formula	symmetry	system	theory	result
Co₅Mn₂SiB₂	P4/mbm	-	r2SCAN meta-GGA	crystallographic density Dx 7.66 g/cm3; formation energy with respect to competing phases 15 meV per atom; cohesion energy 5.04 eV/atom; DOS at EF 0.41 per eV per atom
Fe9ZnGe2	I4/mmm	(118) surface	r2SCAN meta-GGA	surface energy σ 1.90 J/m²